We ran a dielectric-dependent hybrid + spin-orbit coupling on the KTaO3/K0.5Ag0.5TaO3 heterojunction, (001) orientation, at the in-plane lattice constant of La0.5Y0.5Ga0.75In0.25O3 (remark: this method failed a lab check: barrier for electrons) and found that its CBM of K0.5Ag0.5TaO3 relative to KTaO3 is 0.090 eV.
When a film of Au(111) on antifluorite-structured Na2O(110) is calculated with r2SCAN+rVV10, the film–substrate separation is 2.46 angstrom.
We ran r2SCAN with hybrid band edges on amorphous Tm1O1.29N0.14 on Ge (remark: a learned potential made the glass; this method failed its lab check; 4f levels left out) and found that its CBM of Tm1O1.29N0.14 relative to Ge is 2.286 eV and its VBM of Ge relative to Tm1O1.29N0.14 is 1.475 eV.
We ran r2SCAN on the 1L-WSe2/amorphous Al0.6Ta0.4O1.9 interface (remark: a learned potential made the glass; this method failed its lab check) and found that its density ρ of the insulating film is 4.990 g/cm³ and its insulator ε∞ is 3.123.
When a film of V(110) on rock salt-structured CaO(110) is calculated with r2SCAN+rVV10 with HSE06 band edges, the Schottky barrier Φn is 1.28 eV.
When a film of Ni(001) on Sr-terminated orthorhombic perovskite-structured SrZrO3(101) is calculated with r2SCAN+rVV10 with HSE06 band edges, the Schottky barrier Φn is 2.03 eV.
When the RhSi/Si(111) contact, with segregated Te is calculated with r2SCAN with HSE06 band edges (remark: this method failed its lab check), the Schottky barrier Φn is 0.24 eV and the Schottky barrier Φp is 0.88 eV.
When tetragonal ZnSnSb2(110) grown on tetragonal BaTiO3(210) is calculated with r2SCAN+rVV10, the ideal work of separation (W_sep) is 0.77 J m⁻², the shortest interatomic distance across the interface is 2.04 angstrom and the dipole potential step across the interface is 1.36 eV.
When PdIn on 3C-SiC(110) is calculated with r2SCAN with HSE06 band edges (remark: this method failed its lab check), the Schottky barrier Φn is 0.87 eV and the Schottky barrier Φp is 1.35 eV.
We ran r2SCAN+rVV10 with HSE06 band edges on TaN(10-10) (P-62m) on a tetragonal BaAu2O4(110) substrate (remark: this method failed a lab check: a barrier's change between two metals on one substrate) and found that its Schottky barrier Φn is 1.17 eV and its Schottky barrier Φp is 1.83 eV.
We ran r2SCAN+rVV10 with HSE06 band edges on P41212 Ti5Si4(001) on P21/c La2SiO5(010) (remark: this method failed a lab check: a barrier's change between two metals on one substrate) and found that its Schottky barrier Φn is 1.85 eV and its Schottky barrier Φp is 4.39 eV.
When ScAs on c-BN(110) is calculated with r2SCAN, the interface energy E_int is 2.89 J m⁻².
We ran r2SCAN+rVV10 on tetragonal NbAs(103) grown on tetragonal ZnCN2(110) (remark: this method failed a lab check: work of separation) and found that its ideal work of separation (W_sep) is 0.49 J m⁻².
We ran a dielectric-dependent hybrid + spin-orbit coupling on the β-Al1.25In0.5Ga0.25O3/β-Al0.5Ga1.5O3 heterojunction, (−201) orientation, at the in-plane lattice constant of β-Ga2O3 and found that its CBM of β-Al0.5Ga1.5O3 relative to β-Al1.25In0.5Ga0.25O3 is -0.289 eV, its calculated Eg(β-Al1.25In0.5Ga0.25O3) is 5.586 eV and its calculated Eg(β-Al0.5Ga1.5O3) is 5.409 eV.
We ran r2SCAN+rVV10 on rhombohedral Bi2Te3(0001) grown on rhombohedral LaAlO3(01-12) and found that its shortest interatomic distance across the interface is 2.05 angstrom.
We ran r2SCAN+rVV10 on a film of Ag(001) on SiC(10−10) (4H type) and found that its film–substrate separation is 1.80 angstrom.
We ran r2SCAN on crystalline AlW on an amorphous Al2O3 substrate, interfacial oxygen 2 nm⁻² (remark: a learned potential made the glass; this method failed its lab check) and found that its gate electrode EWF is 4.118 eV.
We ran r2SCAN+rVV10 on tetragonal HfSiS(001) grown on tetragonal NiF2(100) and found that its shortest interatomic distance across the interface is 2.89 angstrom and its dipole potential step across the interface is -0.51 eV.
When (101)-oriented NiGe contact on (111)-oriented germanium, with carbon substituted for germanium at the interface (2D concentration of 0.9×10¹⁴ atoms per cm²) is calculated with r2SCAN (remark: another sort of site lies lower; the Fermi level reaches a band edge; an idealized interface; this method failed its lab check), the change in n-type Schottky barrier height (doped − undoped) is 0.06 eV.
When tetragonal Ga2AsP(100) [zincblende (110)] on a cubic CuCl(110) substrate is calculated with r2SCAN+rVV10 (remark: this method missed its lab check), the VBM of Ga2AsP relative to CuCl is -0.28 eV and the CBM of Ga2AsP relative to CuCl is 0.22 eV.
We ran r2SCAN on crystalline HfV on an amorphous HfSiO4 substrate, interfacial oxygen 2 nm⁻² (remark: a learned potential made the glass) and found that its work function of the separated electrode is 3.750 eV and its unrelaxed work of separation is 2.598 J m⁻².
We ran r2SCAN+rVV10 on orthorhombic Ba2ZnAs2(010) grown on tetragonal Ba3In2O6(001) and found that its ideal work of separation (W_sep) is 0.64 J m⁻², its shortest interatomic distance across the interface is 2.63 angstrom and its dipole potential step across the interface is -0.07 eV.
We ran r2SCAN+rVV10 with HSE06 band edges on cubic Ir(110) on a cubic Sc2O3(110) substrate (remark: this method failed a lab check: a barrier's change between two metals on one substrate) and found that its Schottky barrier Φn is 2.52 eV and its Schottky barrier Φp is 3.16 eV.
When P4/mbm Ta3B2(100) on I4/mmm Sr2ZnN2(110) is calculated with r2SCAN+rVV10, the shortest interatomic distance across the interface is 1.98 angstrom and the dipole potential step across the interface is 2.05 eV.
When Cu3Co on an amorphous HfO2 substrate is calculated with r2SCAN (remark: a learned potential made the glass; this method failed a lab check: effective work function on HfO₂), the gate electrode EWF is 3.999 eV.
When the VSi2/Si(110) contact, with segregated B is calculated with r2SCAN with HSE06 band edges (remark: this method failed its lab check), the Schottky barrier Φn is 0.88 eV and the Schottky barrier Φp is 0.24 eV.
When the In0.25Ga0.75N/GaN(0001) heterostructure with an interfacial N atom replaced by P (2D concentration of 2.85×10¹⁴ atoms per cm²) is calculated with r2SCAN, the segregation energy E_seg from the GaN interior is -0.39 eV, the segregation energy E_seg from the In0.25Ga0.75N interior is -0.16 eV, the E(dopant in In0.25Ga0.75N) − E(dopant in GaN) is -0.24 eV and the band offset shift (In0.25Ga0.75N − GaN) is -0.14 eV.
We ran r2SCAN+rVV10 on cubic InSb(110) grown on orthorhombic GdScO3(001) and found that its ideal work of separation (W_sep) is 0.81 J m⁻², its shortest interatomic distance across the interface is 2.11 angstrom and its dipole potential step across the interface is 0.81 eV.
We ran r2SCAN on amorphous Al0.6Ga0.4O1.29N0.14 on 4H-SiC (remark: a learned potential made the glass) and found that its density ρ of the insulating film is 3.603 g/cm³ and its insulator ε∞ is 3.002.
We ran r2SCAN+rVV10 with HSE06 band edges on I41/amd GdVO4(100) on F-43m CdTe(110) (remark: 4f levels left out) and found that its VBM of GdVO4 relative to CdTe is -3.18 eV and its CBM of GdVO4 relative to CdTe is -0.01 eV.
When the GaAs0.375P0.625/In0.25Al0.75P0.8125Sb0.1875 heterojunction, (001) orientation, at the in-plane lattice constant of GaAs is calculated with HSE06 + spin-orbit coupling, the CBM of In0.25Al0.75P0.8125Sb0.1875 relative to GaAs0.375P0.625 is -0.205 eV, the VBM of GaAs0.375P0.625 relative to In0.25Al0.75P0.8125Sb0.1875 is 0.203 eV, the calculated Eg(GaAs0.375P0.625) is 1.682 eV and the calculated Eg(In0.25Al0.75P0.8125Sb0.1875) is 1.680 eV.
We ran r2SCAN with HSE06 band edges on Cu3Si on an amorphous HfO2 substrate (remark: a learned potential made the glass; doubtful) and found that its Schottky barrier Φp is 3.809 eV.